gas-phase reaction Si(NMe2)3(acac) → Si(NMe2)2(acac) + NMe2, acac: acetylacetonato / CCSD(T)//PBE0-D3(BJ) (remark: not checked against measurements) / bond dissociation enthalpy at 298 K: 204.5 kJ/mol
aqueous cleavage of the Si-H bond of Si(OH)-H on an edge of a ten-atom cage cut from silicon and capped with H, as on a (100) face (a cluster model of silicon) by F⁻, 3 further explicit waters, etchant at 1 mol/L, associative path / PBE0-D3(BJ)/SMD//B3LYP-D4 (remark: this method missed its lab check; the change with temperature is unreliable) / log10 of the Eyring rate per bond in s⁻¹ (80 °C, 1 mol/L of etchant): -0.8
aminated monoclinic HfO2(001), with 3.8 bridging NH2 and 3.8 bridging OH per nm², surface O atom (bonded to 3 Hf; 1.8 Å below the surface's top heavy atom; one of 4 alike) / r2SCAN ΔSCF on r2SCAN+rVV10 geometries (remark: its lab check passed, but had no case like this; the surface is metastable, as it has a lower form) / core-level O 1s binding energy (from the vacuum level, calibrated to one measured line): 534.58 eV / core-level O 1s binding-energy shift (relative to the substrate's own line): -0.13 eV / initial-state part of the O 1s shift (relative to the substrate's own line): -0.24 eV / final-state (screening) part of the O 1s shift (relative to the substrate's own line): 0.11 eV
unsupported 8-cation-layer ZrO2 (001) slab cleaved from the monoclinic P21/c phase, in-plane lattice relaxed, with areas as cut, bare / r2SCAN+rVV10 (remark: the same calculation in HSE06 missed its lab check; the k-mesh can miss a band edge) / ionisation energy (from the bulk band edge, mean of both faces): 7.82 eV
α-aluminum oxide (space group R-3c), vacancy–vacancy complex (Vac_O–Vac_O), in its lowest form at each charge / HSE06 (remark: not checked against measurements) / relaxation volume (charge +2, Fermi level at the valence band top): 3.2 Å³ / relaxation volume (charge +2, Fermi level at the conduction band bottom): 19.6 Å³ / slope of the formation energy with tensile biaxial strain in the (001) plane (charge +2, Fermi level at the valence band top): 90 meV/% / slope of the formation energy with tensile strain under uniaxial stress along [100] (charge +2, Fermi level at the valence band top, minimum over orientations): 5 meV/% / slope of the formation energy with tensile strain under uniaxial stress along [100] (charge +2, Fermi level at the valence band top, maximum over orientations): 58 meV/%
the reaction cyclo[C(CH)CCHCHCH]* → cyclo[C(C)CCHCHCH]* + H* on Al/Sc-terminated Al3Sc(111) / harmonic transition-state theory on RPBE//rev-vdW-DF2 / log10 of the forward rate constant in s⁻¹ (200 °C): 0.2 / log10 of the forward rate constant in s⁻¹ (300 °C): 2.5 / log10 of the forward rate constant in s⁻¹ (400 °C): 4.1 / log10 of the backward rate constant in s⁻¹ (300 °C, per site at unit coverages): 8.0
Si nitride Si-N bond cleavage by F⁻ (Si(OH)3-NH2 cluster, water as solvent), 3 further explicit waters, etchant at 1 mol/L, associative path / PBE0-D3(BJ)/SMD//B3LYP-D4 (remark: this method missed its lab check; the change with temperature is unreliable; ωB97M-V's Si-N barriers are far below those from measured etch rates) / log10 of the Eyring rate per bond in s⁻¹ (80 °C, 1 mol/L of etchant): 5.0
adsorbate-free W (110) facet, O atom (in C8H10O2Ru; bonded to C, and to 2 W of the surface) of the adsorbed product of the step Ru(dmbd)(CO)3 → Ru(dmbd)(CO)2* + CO* (dmbd = 2,3-dimethylbutadiene), coverage 0.88 per nm² / RPBE ΔSCF on r2SCAN+rVV10 geometries (remark: its lab check passed, but had no case like this; the product may have lower forms) / core-level O 1s binding energy (from the Fermi level, calibrated to one measured line): 531.49 eV
EtOH adsorbed on α-cristobalite SiO2(101) with 4.9 single silanols per nm², coverage 0.61 per nm², intact / r2SCAN+rVV10 / shortest hydrogen bond (O-H···O, from the surface's H to the acceptor): 1.72 Å / largest change in C-O bond length on adsorption: 0.018 Å / largest change in O-H bond length on adsorption: 0.017 Å
bare Mo(110), surface Mo atom (bonded to 10 Mo, and to Cl of the adsorbate; level with the adsorbate-free surface's top heavy atom; one of 3 alike) beside reacted SiMe3Cl (split into C3H9Si (on Mo) and Cl (on Mo)), coverage 0.89 per nm² / r2SCAN+rVV10 (remark: other products may be lower) / shortest bond length Mo-Mo: 2.66 Å / longest bond length Mo-Mo: 3.15 Å / bond length Mo-Cl (to the adsorbate): 2.58 Å
amorphous oxide with a metal composition of In:Ga:Zn = 4:2:3, O atom (bonded to 3 In and 1 Zn at 1.95 to 2.34 Å), defect-free, quenched sample 3 / r²SCAN (remark: such values missed their lab check; a learned potential made the glass) / quadrupole coupling C_Q of ¹⁷O: 2.77 MHz / field-gradient asymmetry η: 0.05
a-SiC:H (42 at.% H, Si40C44H60), one H2 molecule, at one cell's lowest site, centred 2.3 Å from the nearest atom of the undisturbed glass, closest contact H to H 2.07 Å / rev-vdW-DF2 on r2SCAN+rVV10 geometries (remark: not checked against measurements; the glass is a bond-switching model) / solution energy (from the free gas, negative if bound): -0.11 eV